DFT results

At the DFT-PBEsol level, ZrRhPtAu (space group Pmmm, no. 47) shows a lowest optical phonon at the zone centre (negative if imaginary) of 105.6 cm⁻¹.
According to DFT-r2SCAN, Co₂ZrGe₂ (space group I4/mmm, no. 139) ((110) in-plane biaxial strain of -1.6%) has a lowest optical phonon at the zone centre (negative if imaginary) of 145.5 cm⁻¹.